Calculated properties

ωB97X-D3(BJ) gives the transition state of the gas-phase silylation Rh(acac)(cod) + SiH2Cl2 → Rh(SiHCl2)(cod) + Hacac (singlet path, step 1 of 2; Hacac: acetylacetone (enol), acac: acetylacetonate, cod: 1,5-cyclooctadiene) a Rh–O separation for the bond that undergoes scission in the reaction of 2.04 Å, a Mayer bond order of the Rh–O bond broken in the reaction of 0.73, a H–Si separation for the bond that undergoes scission in the reaction of 1.51 Å, a Mayer bond order of the H–Si bond broken in the reaction of 0.74, a Rh-Si bond distance (bond that forms during the reaction) of 2.68 Å and a rhodium-silicon bond order from Mayer analysis for the bond that the reaction forms of 0.33.